Q: What does HSE06 on r2SCAN geometries give for an O atom (bonded to 2 Ga and 1 Zn at 1.89 to 1.98 Å) in underdense amorphous InGaZnO$_{4}$ of density 4.75 g/cm³ (no defects, quench #2) (remark: such values missed their lab check; a learned potential made the glass)?
A: The ¹⁷O quadrupolar coupling constant C_Q is -4.57 MHz.